Computed values

We ran RPBE on rescaled rev-vdW-DF2 geometries on the Si-terminated IrSi(011) slab with one Ru atom substituted for Si in its uppermost atomic plane (axes b < a < c) (remark: the same calculation in rev-vdW-DF2 missed its lab check on pure metals; reference state: a whole plane shifted sideways, so it may depend on the slab's size) and found that its solute segregation energy (zero at the corresponding site 4.5 Å deep, negative where this site is more stable) is -0.27 eV. We ran ωB97M-V//ωB97X-D3(BJ) on the gas-phase DEA pathway of TaCl₅(PH₃) with TaCl₅⁻ as the ionic fragment and PH₃ as the neutral fragment (remark: not checked against measurements; far from the other functionals) and found that its thermochemical reaction threshold ΔE(0 K) is -2.13 eV. We ran DFT (r2SCAN) on Ir on Hf's site in monoclinic HfO2 (P21/c) (net spin 0 μB at charge +1 and 1 μB at charge 0) (remark: the spin is unsure; a lower electronic state was found; such energies were too low in their lab check) and found that its Eem for electron capture at q = +1 (vertical, if radiative) is 2.21 eV. When a Ga atom (bonded to 4 O; 3.65 Å from the defect) at interstitial H (charge -1; as H on metal; nearest metals Zn at 1.7 Å, Zn at 1.8 Å, Ga at 3.0 Å, Ga at 3.0 Å and Zn at 3.2 Å) in amorphous InGaZnO4 is calculated with HSE06 on r²SCAN geometries (remark: such values missed their lab check; a learned potential made the glass; usually not the lowest form at this charge), the C_Q(⁷¹Ga) is -22.1 MHz. We ran transition-state theory with Eckart tunneling on PW6B95-D3(BJ)//ωB97X-D3(BJ) on the gas-phase reaction HfI4 + Si(CH3)(OSiH3)3 → Hf(CH3)I3 + SiI(OSiH3)3 (second reactant: a molecular model of a methyl; surface modeled: a low-k organosilicate) (remark: not checked against measurements; another of the model's groups binds in the highest saddle, which may lie too low) and found that its log10 of the high-pressure-limit rate constant (cm³ molecule⁻¹ s⁻¹) at 100 °C is -33.7, its log10 of the high-pressure-limit rate constant (cm³ molecule⁻¹ s⁻¹) at 200 °C is -30.1, its log10 of the high-pressure-limit rate constant (cm³ molecule⁻¹ s⁻¹) at 300 °C is -27.7 and its log10 of the high-pressure-limit rate constant (cm³ molecule⁻¹ s⁻¹) at 400 °C is -25.9. When a Co atom (in C10H10Co2O4; bonded to 5 C and Co) of reacted dicobalt hexacarbonyl tert-butylacetylene (split into C10H10Co2O4 (on Ir), CO (on Ir and O) and CO2 (with O from the slab, with no bond to the surface)) on (2×2)-O_fcc/Ir(111) at θ_O = 0.25 (coverage 0.98 per nm²) is calculated with r²SCAN ΔSCF on r²SCAN+rVV10 geometries (remark: not checked against measurements; other products may be lower; less sure for a transition metal in a compound), the core-level Co 2p3/2 binding-energy shift (relative to Co bonded to 5 C and Co in gaseous CCTBA, after adding the adsorbate-free surface's work function) is -2.23 eV, the initial-state part of the Co 2p3/2 shift (relative to Co bonded to 5 C and Co in gaseous CCTBA, after adding the adsorbate-free surface's work function) is 0.17 eV and the final-state (screening) part of the Co 2p3/2 shift (relative to Co bonded to 5 C and Co in gaseous CCTBA, after adding the adsorbate-free surface's work function) is -2.40 eV. We ran DFT (r2SCAN) on the complex formed by a substitutional Bi dopant and the Si self-interstitial in silicon (charge +1, Cs symmetry) and found that its interatomic distance d_Si–Si from the defect Si, averaged over 3 adjacent Si atoms (single-k-point calculation, 64-site supercell) is 2.456 Å and its total spin magnetic moment is 0 μ_B. We ran CCSD(T)//PBE0-D3(BJ) on the gas-phase reaction AlMe2(OiPr) + H2O → AlMe(OH)(OiPr) + CH4 (remark: not checked against measurements; the reactants first form a complex; the barrier from the reactants' complex may be much higher) and found that its one-step enthalpic barrier at 298 K, measured from the isolated reactants is -2.4 kJ/mol. We ran HISS on the complex formed by As replacing Si and an O vacancy in α-quartz silicon dioxide (net spin 1 μB at charge +2 and 0 μB at charge +1, in a metastable form at charge +1) (remark: it has rearranged away from the named sites; an unsure charge correction) and found that its ΔQ (+2/+1) is 2.83 amu^½ Å and its largest shift in atomic position between the relaxed +2 and +1 charge states is 0.18 Å. We ran rev-vdW-DF2 on PF* dissociation to F* and P* on Ru/Si-terminated RuSi(110) (CsCl structure) (remark: this method missed its lab check) and found that its energy barrier for the surface reaction from the adsorbed initial state is 0.34 eV. When the 4-formula-unit SrTiO₃ perovskite supercell with 1 Zr substituted for Ti ((001) film at -1% biaxial strain, space group P1, pseudocubic axes a ≤ b) is calculated with r²SCAN+rVV10 (remark: not checked against measurements; for one orientation of the dopants; the cell is polar, so this may be a frozen ferroelectric's response; omits the quantum motion that keeps real SrTiO3 non-polar; includes local shifts around the defects), the ionic polarization calculated from formal charges is 10.3 μC/cm2. We ran DD-PBE0 on HSE06 geometries on Co replacing Si in 4H-silicon carbide (P6₃mc, #186) (4H polytype, charge -1, spin 2, on the hexagonal site of Si, about Cs symmetry, nucleus: Si with 4 C at 1.85 to 1.90 Å, 3.07 Å from the atom with the most spin, mean of 3 alike) (remark: the ground state is unsure) and found that its atomic spin population (Voronoi partitioning) is 0.025 electrons. When the gas-phase ligand-exchange reaction BBr₃ + Si₂H₆ → BHBr₂ + SiH₃SiH₂Br is calculated with PW6B95-D3(BJ)//ωB97X-D3(BJ) (remark: not checked against measurements), the activation enthalpy at 298 K relative to the separated reactants on the singlet surface is 66.5 kJ/mol. We ran binary-encounter-Bethe (BEB) theory on Hartree-Fock orbitals with an ωB97M-V threshold on gaseous CH3 (name: methyl radical) (remark: not checked against measurements) and found that its total electron-impact ionization cross section Q_ion(70 eV) is 3.14 Å², its total electron-impact ionization cross section Q_ion(100 eV) is 3.04 Å², its total electron-impact ionization cross section Q_ion(200 eV) is 2.38 Å², its total electron-impact ionization cross section Q_ion(500 eV) is 1.38 Å² and its total electron-impact ionization cross section Q_ion(1000 eV) is 0.832 Å². We ran ωB97M-V/SMD//B3LYP-D4 on Si–O bond cleavage in the silicon oxynitride cluster model Si(NHSiH₃)(OSiH₃)(OH)-OSiH₃ by HF together with H₃O⁺ in aqueous solution (3 further explicit waters, etchant at 1 mol/L, its parts already together, associative path) (remark: this method missed its lab check) and found that its gas-phase electronic energy component of the Gibbs free energy of activation at 25 °C is 41.8 kJ/mol, its ΔΔG‡_solv (continuum model, 25 °C) is 11.7 kJ/mol, its ΔZPE term of the free-energy barrier ΔG‡ at 25 °C is -10.7 kJ/mol, its ΔH‡_thermal (25 °C, excl. ZPE) is 3.6 kJ/mol and its activation entropy term −TΔS‡ at 25 °C is -7.0 kJ/mol. We ran r²SCAN+rVV10 on a substrate-free ZrO₂ film 4 cation layers thick, cut parallel to the (001) plane of the monoclinic P21/c crystal (with 2 H2O taken up on each face per 27 Å² cell) (remark: not checked against measurements) and found that its E_rel w.r.t. monoclinic P21/c bulk and H₂O(g) at 0 K is -22.7 meV per cation. We ran r²SCAN-D4//ωB97X-D3(BJ) on the gas-phase dissociative ionization e⁻ + SiFClBrI → SiFClI⁺ + Br + 2 e⁻ (remark: not checked against measurements) and found that its thermochemical reaction threshold ΔE(0 K) is 11.76 eV. When an In atom (with a share of the trapped electrons; neighbours O at 2.22, 2.26, 2.30, 2.34 and 2.35 Å; nearest metal Zn at 2.60 Å; 2.82 Å from the defect) at interstitial H (charge -1; as a hydroxyl; nearest metals Zn at 2.5 Å, In at 2.8 Å, In at 2.8 Å, Ga at 3.0 Å and Ga at 3.1 Å) in amorphous 4:1:1 indium-gallium-zinc oxide is calculated with DFT (r2SCAN) (remark: such values missed their lab check, which had only other elements; a learned potential made the glass; it may ionize in a larger cell; metals trap two of the electrons, and in HSE06 such forms are almost never as stable as charge +1), the ¹¹⁵In C_Q is -272 MHz and the asymmetry parameter of the nuclear quadrupole interaction is 0.71. We ran DFT (r2SCAN) on an In atom (bonded to 5 O; to 6 O without the defect; 2.54 Å from the defect) at interstitial H (charge +1; as a hydroxyl; nearest metals Zn at 2.5 Å, In at 2.5 Å, Zn at 2.7 Å, In at 2.8 Å and Ga at 3.5 Å) in amorphous 3:1:2 indium-gallium-zinc oxide (remark: not checked against measurements; a learned potential made the glass; includes a lasting rearrangement of the glass; without the cell's charged background, about 0.2 eV higher per unit of positive charge; with the core hole its sign may differ) and found that its In 1s binding energy shift in the initial-state approximation, relative to the In mean in the pristine film is -0.06 eV and its initial-state In 1s core-level binding energy shift relative to the same atom in the defect-free structure is 0.33 eV. When a Te atom (bonded to 2 C) of gaseous bis(tert-butyl)tellurium (Te(tBu)2) (isolated molecule) is calculated with r²SCAN+rVV10, the internuclear distance of the tellurium-carbon bond is 2.21 Å. We ran B3LYP-D4/C-PCM on the first intermediate in the aqueous cleavage of the B-O bond of B(OH)2-OSi(OH)3 (a cluster model of borosilicate glass) by H2F3⁻ (3 further explicit waters, etchant at 1 mol/L, associative path; at this point: adduct) and found that its B–O distance to the leaving group is 1.447 Å, its new B–F bond length is 1.445 Å and its angle θ between the newly formed bond and the bond to the leaving group (LG) is 110 °. When Zr replacing Y in YAG (yttrium aluminum garnet) is calculated with hybrid DFT (HSE06) (remark: less sure for a partly filled d or f shell; the host's gap may be too narrow; this method missed its lab check), the charge-state transition level (+/0) referenced to the VBM is 4.95 eV and the charge-state transition level (+/0) under the CBM is 1.35 eV. We ran ωB97M-V//ωB97X-D3(BJ) on the gas-phase insertion reaction of SiF₂ with PtCl₂(CO)₂ giving Pt(SiClF₂)Cl(CO)₂ and found that its transmission coefficient κ (Eckart tunneling, highest TS, 100 °C) is 1, its transmission coefficient κ (Eckart tunneling, highest TS, 200 °C) is 1, its transmission coefficient κ (Eckart tunneling, highest TS, 300 °C) is 1 and its transmission coefficient κ (Eckart tunneling, highest TS, 400 °C) is 1. When wurtzite ZnO with Li on 8.33% of the cation sites and Ga on 8.33% of the cation sites (stress-free, one quasi-random Zn40Li4Ga4O48 cell) is calculated with r²SCAN+rVV10, the ECN of Zn is 3.9, the mean bond distance of Zn to its bonded neighbours is 1.961 Å, the ECN of Li is 4.0, the mean bond distance of Li to its bonded neighbours is 1.955 Å, the ECN of Ga is 4.0 and the mean bond distance of Ga to its bonded neighbours is 1.865 Å. We ran LDA on r²SCAN+rVV10 geometries on substitutional La_Hf defect at the (110) 180° domain wall of Pca2_1 Hf₀.₅Zr₀.₅O₂ (with the tetragonal pattern reversed and the polar layers in register, cations ordered in planes that alternate along c, charge -1, defect at (0.5, 0.5, 0) of the non-polar parent's cell, one defect per 74 Å² of wall, wall moving with oxygen crossing the cation plane) (remark: not checked against measurements; depends on the cell's width; uncorrected for its images' field, which can attract the wall) and found that its energy barrier for the domain wall to step through the defect in the easier direction is 0.141 eV, its energy barrier for the domain wall to step through the defect in the harder direction is 0.634 eV, its overall barrier to wall passage through the defect, lower-barrier direction is 0.617 eV and its highest overall energy barrier for domain-wall motion past the defect in the harder direction is 0.702 eV. We ran r²SCAN+rVV10 on polar orthorhombic (Pca21) ZrO₂ with Sn on 25% of the cation sites (stress-free, one quasi-random Zr24Sn8O64 cell, uniform polarization reversal through the tetragonal structure) (remark: not checked against measurements) and found that its energy barrier to polarisation reversal, ΔEb is 35.7 meV per formula unit, its energy offset of the reversed-polarization state from the starting state, without dopant migration is -2.2 meV per formula unit and its spontaneous polarisation along c, taken as half the switched charge is 37.8 μC/cm2. We ran DFT (r2SCAN) on an In atom (neighbours O at 2.13, 2.14, 2.16, 2.20, 2.31 and 2.43 Å; nearest metal Zn at 3.11 Å; 4.53 Å from the defect) at an O vacancy (charge +1; the missing O was bonded to 3 In and 1 Zn; nearest metals In at 2.1 Å, In at 2.5 Å, Zn at 2.6 Å, In at 2.9 Å and Zn at 3.4 Å) in amorphous In-Zn-O with In:Zn = 1:1 (remark: a learned potential made the glass; it may ionize in a larger cell; this form is never the stable one in HSE06) and found that its s contribution to the local spin moment in the PAW sphere is 0.003 electrons, its p-electron spin moment of the atom within its PAW sphere is 0.002 electrons and its local d spin magnetization in the PAW sphere is 0.001 electrons. When PO on Si-terminated NbSi₂(10-12) is calculated with rev-vdW-DF2 (remark: some starts fell apart, so it may be short-lived), the q_ads (Bader) is -1.47 e, the work-function difference between the surface with and without the adsorbate, one adsorbate per 1.53 nm² is 0.00 eV and the largest harmonic frequency of the adsorbed species is 503 cm^-1. We ran rev-vdW-DF2//r²SCAN+rVV10 on the reaction N-H* + GaEt3 → N-GaEt2* + C2H6 (first ligand exchange) on β-Si₃N₄(0001) surface with 6.0 NH₂/nm² and 6.0 NH/nm² (1.50 nm² cell) (remark: r2SCAN+rVV10 missed its lab check on barriers) and found that its activation barrier from the adsorbed state is 1.29 eV, its TS energy vs. separated reactants is 0.30 eV, its activation energy of the reverse reaction starting from the adsorbed products is 1.43 eV and its effective energy barrier including the desorption step (largest climb from any state to any later state) is 1.29 eV. When the reaction cyclo[C(CHC)CHCHCHCH]* → CHCHCHC(CH)CHC* on Rh(111) precovered with 4.0 CO per nm² (1.01 nm² cell) is calculated with rev-vdW-DF2, the C–C distance at the transition state (breaking bond) is 2.00 Å, the modulus of the imaginary harmonic frequency of the transition structure on a rigid slab is 467 cm^-1, the net Bader charge of the adsorbate at the transition state is -0.42 e and the change in forward activation energy on including zero-point energy is -0.08 eV. When F impurity at the (11-21) symmetric tilt boundary with [1-100] tilt axis in hexagonal close-packed Ru (one solute atom per 0.84 nm²) is calculated with DFT (r2SCAN) (remark: not checked against measurements; the host has moments that may be an artifact), the surface binding energy of the solute relative to a substitutional site in bulk Ru, negative for binding, for the site inherited from the cleaved boundary is -5.53 eV. We ran harmonic transition-state theory on r²SCAN+rVV10//rev-vdW-DF2 on the reaction Si2H6* + Cl* → SiH3SiH2* + HCl* on Si-terminated CoSi2(111) (remark: the same calculation in rev-vdW-DF2 missed its lab check on barriers; an adsorbed state has a lower form, perhaps behind a barrier; a lower minimum lies just before the saddle; DFT didn't follow the whole path) and found that its log10 of the forward reaction rate per site in s⁻¹ at unit coverages and 200 °C is 5.0, its log10 of the forward reaction rate per site in s⁻¹ at unit coverages and 300 °C is 6.2 and its log10 of the forward reaction rate per site in s⁻¹ at unit coverages and 400 °C is 7.0.